DFT results

* Mg3ZnSe2S2 (Cmmm): PBEsol (remark: doubtful: the cell and its end members may not have kept one structure) energy relative to the composition-weighted average of Mg3ZnS4 and Mg3ZnSe4 in their Cmmm forms 27.25 meV/atom